DFT results

ScH2 [Pnma] by DFT (r2SCAN) => density 2.97 g/cm³, energy above competing phases 199 meV/atom, states at Fermi level 0.34 per eV per atom; vs lab value: ScH2 (CaF2 type, Fm-3m): density = 2.851 g/cm³ (298 K)
thallium scandium oxide TlScO$_2$ [R$\bar{3}$m] by r2SCAN+rVV10 => density 8.11 g/cm³, energy above competing phases 91 meV/atom, cohesive energy 5.68 eV/atom
Na23Ba6B30 [P4mm] by DFT (r2SCAN) => density 2.12 g/cm³, energy above competing phases 48 meV/atom, cohesive energy 4.03 eV/atom, states at Fermi level 0.21 per eV per atom
brownmillerite-type dicalcium aluminate by DFT (r2SCAN) => density 3.50 g/cm³, energy above competing phases -2 meV/atom, cohesive energy 6.15 eV/atom; vs lab value: density = 3.481 g/cm³ (X-ray density)
CsCl-type TmMg by DFT (r2SCAN) => density 6.11 g/cm³, states at Fermi level 1.12 per eV per atom
Al2 C3 N2 Si3 [R3m] by DFT (r2SCAN) => density 3.24 g/cm³, cohesive energy 6.16 eV/atom
lithium silicide LiSi$_8$ [Imm2] by DFT (r2SCAN) => density 2.32 g/cm³, energy above competing phases 107 meV/atom, cohesive energy 4.27 eV/atom, states at Fermi level 0.33 per eV per atom
scandium monohydride [P4$_2$/mmc] by DFT (r2SCAN) => density 2.88 g/cm³, energy above competing phases 35 meV/atom, cohesive energy 3.71 eV/atom, states at Fermi level 0.42 per eV per atom
CrB-type ThRu by DFT (r2SCAN) => density 12.39 g/cm³, energy above competing phases -113 meV/atom, cohesive energy 6.66 eV/atom, states at Fermi level 0.60 per eV per atom
barium zinc niobate [P$\bar{3}$m1] by DFT (r2SCAN) => density 6.50 g/cm³, energy above competing phases -24 meV/atom, cohesive energy 6.08 eV/atom; vs lab value: density = 6.511 g/cm³ (1:2 ordered hexagonal perovskite, theoretical density from lattice parameters)
MnP-type platinum silicide by DFT (r2SCAN) => density 12.29 g/cm³, energy above competing phases -32 meV/atom, cohesive energy 5.86 eV/atom, states at Fermi level 0.22 per eV per atom; vs lab value: density = 12.4 g/cm³ (orthorhombic, 298 K)
sodium calcium oxide Na$_9$Ca$_3$O$_4$ [R$\bar{3}$m] by DFT (r2SCAN) => density 1.70 g/cm³, cohesive energy 3.10 eV/atom, states at Fermi level 0.26 per eV per atom
titanium palladium nitride Ti$_2$PdN [P6$_3$/mmc] by DFT (r2SCAN) => density 7.09 g/cm³, energy above competing phases 53 meV/atom, cohesive energy 5.81 eV/atom, states at Fermi level 0.78 per eV per atom
cesium calcium iodide Cs$_3$Ca$_2$I$_7$ [I4/mmm] by r2SCAN+rVV10 => density 3.95 g/cm³, energy above competing phases 25 meV/atom, cohesive energy 3.24 eV/atom
barium terbium magnesium oxide BaTb$_2$MgO$_5$ [Immm] by DFT (r2SCAN) => density 7.44 g/cm³, energy above competing phases 8 meV/atom
sodium tin selenide Na$_2$SnSe$_3$ [Cmc2$_1$] by r2SCAN+rVV10 => density 3.65 g/cm³, cohesive energy 3.20 eV/atom; vs lab value: Na2SnSe3 (monoclinic): density = 3.92 g/cm³ (experimental density)
lithium iodide LiI$_3$ [R32] by r2SCAN+D4 => density 2.83 g/cm³, energy above competing phases 134 meV/atom
Ga5Si11As4 [Pm] by DFT (r2SCAN) => density 3.73 g/cm³, energy above competing phases 47 meV/atom, cohesive energy 3.99 eV/atom, states at Fermi level 0.12 per eV per atom
Ra$_3$Au$_2$ intermetallic [C2/m] by DFT (r2SCAN) => density 8.11 g/cm³, energy above competing phases 27 meV/atom, cohesive energy 2.82 eV/atom, states at Fermi level 0.73 per eV per atom
potassium palladium telluride K$_2$Pd$_3$Te$_4$ [R$\bar{3}$m] by r2SCAN+rVV10 => density 5.35 g/cm³, energy above competing phases 28 meV/atom, cohesive energy 3.45 eV/atom
potassium thorium selenide KTh$_2$Se$_6$ [Immm] by r2SCAN+rVV10 => density 6.34 g/cm³, energy above competing phases -24 meV/atom, cohesive energy 5.02 eV/atom, states at Fermi level 0.08 per eV per atom
SrAgBr [P4/nmm] by vdW-DF3-opt2 => density 5.55 g/cm³, energy above competing phases 156 meV/atom, states at Fermi level 0.31 per eV per atom
cubic potassium hexaiodoplatinate by DFT (r2SCAN) => density 4.80 g/cm³, energy above competing phases 15 meV/atom, cohesive energy 2.53 eV/atom; vs lab value: density = 5.18 g/cm³ (cubic, printed as specific gravity)
MgIrAl$_2$ intermetallic [Cmcm] by DFT (PBEsol) => density 6.67 g/cm³, states at Fermi level 0.38 per eV per atom